{"compound": "YNbO4", "space_group": "P2/c, monoclinic", "system": "substrate: Si(001)", "method": "r2SCAN", "lattice mismatch strain with Si(001) at the best simple match [%]": 2.5, "area of the smallest cell lattice-matched to silicon (001) to within 2% [Å²]": 148}
{"compound": "ZrTaN3", "space_group": "Pnma, orthorhombic", "system": "substrate: Si(001)", "method": "r2SCAN", "lattice mismatch strain with Si(001) at the best simple match [%]": 0.7, "area of the smallest cell lattice-matched to silicon (001) to within 2% [Å²]": 59, "strain energy on Si(001) [meV per atom]": 0.9}